4Hb-Se$_2$Ta (#194), 2D sheet, 2-layer-thick film; LDA; average DOS within approximately ±0.2 eV of the Fermi level: 0.673 states/eV per atom
orthorhombic CuIn$_4$ (#68), (110) surface, t$_{film}$ = 5.5 Å; LDA (remark: doubtful); average DOS within approximately ±0.2 eV of the Fermi level: 0.540 states/eV per atom